DFT results

Calculations on the (100) tetragonal Be3ZnO4 surface (space group I-42m) (film 6.0 angstroms in thickness) with r2SCAN+D3(BJ)-ATM yield an electron affinity of 6.21 eV.
Calculations on the (001) orthorhombic TiV2Si6 surface (space group C222) (film 6.4 angstroms in thickness) with DFT-LDA yield a work function of 4.37 eV.
With r2SCAN+SOC, we obtain for the (10-10) hexagonal Y3AuAl3Ge2 surface (space group P-62m) (film 12.1 angstroms in thickness) (remark: doubtful: it includes the strain energy of another functional's geometry) a surface energy of 1.01 J/m2.
Calculations on the (101) tetragonal Pt3Ag2 surface (space group I4/mmm) (film 8.3 angstroms in thickness) with DFT-LDA yield a work function of 5.26 eV.
With RS-DDH, we obtain for orthorhombic MgVO3 (space group Cmcm) a computed widest gap near the Fermi level of 5.093 eV, a computed gap between filled and empty levels of 5.093 eV and a largest spin moment on one atom of 1.018 μB.
Calculations on a neutral Pt-on-Ni antisite in Y3Pt2Ni (space group P21/m) (24-atom cell) with r2SCAN meta-GGA yield a density of states within about 0.4 eV of the Fermi level of 0.605 states/eV per atom.
With DFT (PBEsol), we obtain for a neutral lanthanum-site vacancy in tetragonal LaYP2 (space group P4/mmm) (32-atom supercell, referenced to the pure elements) a formation energy of 7.02 eV.
Calculations on an arsenic atom occupying a phosphorus lattice site in monoclinic Ba2ScP2 (space group C2/c) (substituted fraction x = 1/12) with DFT (PBEsol) yield a substitution energy of 0.03 eV.
Calculations on neutral molybdenum on the tungsten site in orthorhombic Cr2WMoC4 (space group Pmm2) (32-atom supercell, referenced to the pure elements) with HSE06 hybrid DFT (remark: doubtful: it includes the strain energy of another functional's geometry) yield a formation energy of 0.02 eV.
Calculations on the (100) tetragonal ScZrTaO6 surface (space group P42nm) (film 7.2 angstroms in thickness) with DFT (PBEsol) yield a surface energy of 1.21 J/m2.
With r2SCAN meta-GGA, we obtain for orthorhombic Ti3Ir2NiIn2Al (space group Amm2) a formation energy of -0.67 eV/atom.
With HSE06 hybrid DFT, we obtain for a platinum atom occupying a copper lattice site in B2 PdCu (substituted fraction x = 1/16) (remark: doubtful) a density of states within about 0.4 eV of the Fermi level of 0.502 states/eV per atom.
Calculations on an antimony atom occupying a sulfur lattice site (site 3 of 3) in monoclinic Ag2SiS3 (space group P21/c) (substituted fraction x = 1/12) with HSE06 hybrid DFT yield a substitution energy of 1.97 eV.
Calculations on neutral palladium on the antimony site (4-fold site) in tetragonal Ca2Pd4AgSb3 (space group P-4m2) (30 atoms/cell) with r2SCAN meta-GGA yield a mean outward shift of the defect site's first shell of neighbours of 0.059 Å and a largest shift of a host atom of 0.261 Å.
Calculations on Pb2CdO2BrCl (space group P-1) with HSE06 hybrid DFT yield a computed band gap of 3.21 eV.
With r2SCAN meta-GGA, we obtain for a (110) film of Zr2NbIn (about 12 Å thick) a work function of 4.27 eV.
Calculations on a tantalum atom occupying a magnesium lattice site in rock salt magnesium selenide (space group Fm-3m) (substituted fraction x = 1/27) with PET-OMat-S (machine-learned potential) yield a substitution energy of 3.39 eV.
With PET-OMat-S (machine-learned potential), we obtain for Pt substituting for Ge (site 2 of 2) in GeS2 (space group Fdd2) (1 in 12) a substitution energy of 1.97 eV.
With PBEsol+DMFT, we obtain for the (100) surface of Ta4Mo3 (space group C2/m) (5.1 Å film) a largest lasting moment of a d shell in the paramagnet of 0.099 μB, a largest instantaneous moment of a d shell of 1.747 μB and a mass enhancement of the quasiparticles of 1.045.
Calculations on the (001) surface of CoCu8 (space group I4/mmm) (7.1 Å film) with r2SCAN meta-GGA yield a density of states within about 0.2 eV of the Fermi level of 0.389 states/eV per atom, a spin polarisation near the Fermi level of -8.29 % and a largest spin moment on one atom of 1.957 μB.
With r2SCAN meta-GGA, we obtain for neutral tellurium on the selenium site (site 3 of 3) in monoclinic Mg2Zn3Se3Te2 (space group Cm) (30-atom supercell, referenced to the pure elements) a formation energy of 0.91 eV.
Calculations on the (110) tetragonal Sc5Pt4Ga surface (space group P4/mmm) (film 7.0 angstroms in thickness) with DFT (PBEsol) (remark: doubtful) yield a density of states within about 0.2 eV of the Fermi level of 0.637 states/eV per atom.
Calculations on a neutral Ag vacancy in Ba2Mg3Ag (space group R-3m) (24-atom cell, from the pure elements) with DFT-LDA yield a formation energy of 0.89 eV.
With GAM, we obtain for an indium atom occupying a magnesium lattice site in tetragonal Mg2TiSn (space group P4/mmm) (substituted fraction x = 1/16) a density of states within about 0.4 eV of the Fermi level of 0.702 states/eV per atom.
Calculations on the (110) orthorhombic Cd2HgTe3 surface (space group Cmc21) (film 13.8 angstroms in thickness) with HSE12s yield a computed smallest direct gap of 1.789 eV.
Calculations on a cadmium atom occupying an aluminum lattice site (site 1 of 3) in rhombohedral ordered In0.25Al0.75N (space group R3m) (substituted fraction x = 1/12) with MS2 (remark: doubtful: the moment doesn't fit the electron count, so bands are partly filled on this k-mesh) yield a net spin moment of the cell of 0.848 μB and a largest spin moment on one atom of 0.178 μB.
Calculations on tetragonal YPS (space group P4/nmm) with r2SCAN meta-GGA yield a volume of 19.4 Å³/atom.
Calculations on tetragonal TiRu5Si4 (space group P4/mmm) with HISS yield a computed band gap of 0.00 eV.
With MACE-MPA-0 (machine-learned potential), we obtain for a hafnium atom occupying a copper lattice site in trigonal Cu2Al3 (space group P-3m1) (substituted fraction x = 1/12) a substitution energy of 1.62 eV.
Calculations on tetragonal Ti5Pt4Pd (space group P4/mmm) with HSE06 hybrid DFT yield a computed band gap of 0.00 eV.
Calculations on neutral gallium on the molybdenum site (site 3 of 3) in trigonal TiMo3Ga2C2 (space group P3m1) (32-atom supercell, referenced to the pure elements) with DFT-LDA (remark: doubtful: it includes the strain energy of another functional's geometry) yield a formation energy of 2.50 eV.
Calculations on a neutral O vacancy in SrCu7O12 (space group Im-3) (40-atom cell) with r2SCAN meta-GGA yield a density of states within about 0.4 eV of the Fermi level of 0.432 states/eV per atom.